First-principles data

HSE06 predicts that Sb substituting for W in WPt2 (Immm) (1 in 9) has a density of states N(E) averaged over approximately EF ± 0.4 eV of 0.387 states/eV per atom. HISS predicts that a Rb-for-Ba substitution (Rb_Ba) in hexagonal AuBaGe (P6_3/mmc, #194) (with 5.56% rubidium) has a density of states N(E) averaged over approximately EF ± 0.4 eV of 0.568 states/eV per atom. HSE06 gives an Al-for-Ge substitution (Al_Ge) in tetragonal Ru2SrGe2 (I4/mmm, #139) (1/10 substitution) a density of states N(E) averaged over approximately EF ± 0.4 eV of 0.272 states/eV per atom. GGA-PBEsol gives a Si-for-Al substitution (Si_Al) in cubic AlMn (Pm-3m, #221) (1/16 substitution) a density of states N(E) averaged over approximately EF ± 0.4 eV of 0.971 states/eV per atom, a spin polarization around the Fermi energy of -77.04 %, a net spin magnetisation per cell of 28.05 μ_B and a largest atomic spin magnetic moment of 1.750 μ_B. optB88-vdW gives a neutral W vacancy (next to 2 Ti and 6 W) in TiW7 (Im-3m) (32-atom cell) a density of states N(E) averaged over approximately EF ± 0.4 eV of 0.599 states/eV per atom. r2SCAN+D3(BJ) predicts that triclinic Pt2Ta2HfS10 (P-1, #2) has a density of states N(E) averaged over approximately EF ± 0.4 eV of 0.286 states/eV per atom. r2SCAN-L predicts that Os substituting for Ru in PdRuF6 (R-3) (1 in 4) (remark: doubtful: the cells may be in different spin or electronic states, so their differences needn't come from the stated change) has a density of states N(E) averaged over approximately EF ± 0.4 eV of 0.523 states/eV per atom, a spin polarization around the Fermi energy of -29.93 % and a net spin magnetisation per cell of 4.016 μ_B. GGA-PBEsol predicts that a Fe-for-Ru substitution (Fe_Ru) (next to 7 Al and 1 Mo) in orthorhombic Al5Ru6Mo (Immm, #71) (1/12 substitution) (remark: doubtful: it relaxed to a cell whose proportions differ from the given one's by over 8%) has a density of states N(E) averaged over approximately EF ± 0.4 eV of 0.588 states/eV per atom. MS-PBEl gives hexagonal K3N (P6_3/mcm, #193) a density of states N(E) averaged over approximately EF ± 0.4 eV of 0.791 states/eV per atom. HSE06 predicts that neutral antisite Al on the Co sublattice (Al_Co) in orthorhombic Al3Co (Cmcm, #63) (24-atom simulation cell) has a density of states N(E) averaged over approximately EF ± 0.4 eV of 0.249 states/eV per atom. rMS-RPBEl predicts that neutral interstitial Sc (Sc_i) in orthorhombic Sc5Sb4Bi (Immm, #71) (30-atom simulation cell) has a density of states N(E) averaged over approximately EF ± 0.4 eV of 0.375 states/eV per atom. GGA-PBEsol predicts that a Pd-for-Co substitution (Pd_Co) (site 3 of 3) in rhombohedral Sn2Co3Ti2 (R3m, #160) (1/12 substitution) has a density of states N(E) averaged over approximately EF ± 0.4 eV of 0.564 states/eV per atom, a spin polarization around the Fermi energy of 36.49 %, a net spin magnetisation per cell of 4.983 μ_B and a largest atomic spin magnetic moment of 0.867 μ_B. r²SCAN predicts that tetragonal BiPd6La (P4/mmm, #123) has a density of states N(E) averaged over approximately EF ± 0.4 eV of 0.353 states/eV per atom. GGA-PBEsol gives the neutral Ti vacancy (V_Ti) in tetragonal CuIr2Ti (P4/mmm, #123) (32-atom simulation cell) a density of states N(E) averaged over approximately EF ± 0.4 eV of 0.825 states/eV per atom. HISS gives the neutral Pt vacancy (V_Pt) in trigonal PtRh2 (P-3m1, #164) (27-atom simulation cell) a density of states N(E) averaged over approximately EF ± 0.4 eV of 0.856 states/eV per atom. HSE06 predicts that the neutral Pd vacancy (V_Pd) (site 1 of 5) in tetragonal Pd14CrTe (P4/mmm, #123) (32-atom simulation cell) has a density of states N(E) averaged over approximately EF ± 0.4 eV of 0.604 states/eV per atom, a spin polarization around the Fermi energy of 45.21 % and a largest atomic spin magnetic moment of 3.742 μ_B.